Calculated properties

SrAu₂GeSe₄ (I222, No. 23) by r²SCAN => interband spacing to the next-higher band at the electron band edge 1.61 eV, smallest energy separation to the next band among states near the valence band maximum 0.77 eV, effective hole mass mh* along the direction of smallest mass 0.37 m_e, hole effective mass in the heaviest direction 2.17 m_e, energy separation between the VBM and the opposite-spin valence band edge 0.00 eV, vertical energy spacing from the valence band edge to the next band below 0.86 eV
Sr₂SnO₄ (P4₂/ncm, No. 138) by r²SCAN => interband spacing to the next-higher band at the electron band edge 0.73 eV, smallest energy separation to the next band among states near the valence band maximum 0.00 eV, effective hole mass mh* along the direction of smallest mass 3.22 m_e, hole effective mass in the heaviest direction 6.86 m_e, energy separation between the VBM and the opposite-spin valence band edge 0.00 eV, vertical energy spacing from the valence band edge to the next band below 0.23 eV